{"formula": "BaPtSbH", "sg": "P3m1", "xc": "DFT (PBEsol)", "magnetic moment [μ_B/atom]": 0.0}
{"formula": "Co2Sr2O5", "sg": "P2_1, #4", "xc": "DFT (r2SCAN)", "magnetic moment [μ_B/atom]": 0.0}
{"formula": "NiYGe2", "sg": "Immm, #71", "xc": "DFT (r2SCAN)", "formation energy from the elements [eV/atom]": -0.7}
{"formula": "MgMn2Ge", "sg": "Cmcm", "xc": "DFT (r2SCAN)", "formation energy from the elements [eV/atom]": -0.1}
{"formula": "Al4IrTbSi2", "sg": "P4/mmm, #123", "case": "ISPIN = 1", "xc": "DFT (PBE)", "formation energy from the elements [eV/atom]": -0.6}
{"formula": "lithium molybdenum selenide", "sg": "C2/m, #12", "xc": "hybrid DFT (HSE06)", "computed band gap [eV]": 0.4}
{"formula": "RuAsTe", "sg": "P2_1/c, #14", "xc": "DFT (r2SCAN)", "density ρ [g/cm3]": 8.44, "energy relative to competing phases [meV atom⁻¹]": 136, "energy of cohesion [eV/atom]": 4.15, "experiment": "density = 8.58 g/cm³ (arsenopyrite type, 298 K, X-ray density)"}
{"formula": "CrNbGe", "sg": "P-62m, #189", "xc": "DFT (r2SCAN)", "maximum local magnetic moment [μB]": 2.68, "saturation magnetization [T]": 0.59, "abs((N_↑ − N_↓)/(N_↑ + N_↓)) at EF [%]": 69}
{"formula": "ordered Ba0.5Ca0.5Te", "sg": "I4_1/amd, #141", "xc": "r²SCAN+rVV10", "magnetic moment [μ_B/atom]": 0.0}
{"formula": "copper manganite", "sg": "Imma, #74", "xc": "DFT (r2SCAN)", "maximum local magnetic moment [μB]": 3.29, "saturation magnetization [T]": 0.00}
{"formula": "SnRu5W2B2", "sg": "Cmmm, #65", "xc": "DFT (PBE)", "magnetic moment [μ_B/atom]": 0.0}
{"formula": "NiPd", "sg": "P4/nmm", "xc": "DFT (PBEsol)", "magnetic moment [μ_B/atom]": 0.5}
{"formula": "Ho4OsCd3", "sg": "Im-3m", "xc": "DFT (r2SCAN)", "remark": "4f moments left out", "magnetic moment [μ_B/atom]": 0.0}
{"formula": "BaLa2O4", "sg": "P21/m", "xc": "DFT (r2SCAN)", "formation energy from the elements [eV/atom]": -3.3}
{"formula": "Cu2SnSiS4", "sg": "P3121", "xc": "hybrid DFT (HSE06)", "computed smallest valence-to-conduction band separation at the same k-point [eV]": 2.58, "computed band gap including spin-orbit coupling [eV]": 2.13}
{"formula": "Li2WTcO6", "sg": "R3", "xc": "DFT (r2SCAN)", "maximum local magnetic moment [μB]": 1.55, "saturation magnetization [T]": 0.00, "ferromagnetic stabilization energy relative to the lowest competing magnetic order [meV per magnetic atom]": -67}